Simulation summary

Ag2BaMgP2O8 (P-3m1) was studied in DFT-PBEsol, where its lowest optical phonon at the zone centre (negative if imaginary) equals -171.0 cm⁻¹, its mean electronic relative permittivity equals 3.621, its long-wavelength refractive index (mean over directions) equals 1.903 and its birefringence (extraordinary less ordinary index) equals -0.002.